DFT results

V2AlC (space group P63/mmc), Cr on Al's site by optB86b-vdW on r2SCAN geometries => local magnetic moment on Cr 1.73 μ_B
hafnium diboride (space group P6/mmm), vacancy-mediated migration of chromium, substitutional on the Hf site, paired with V_Hf by optB86b-vdW on r2SCAN geometries => magnetic moment of Cr at the transition state 0.75 μ_B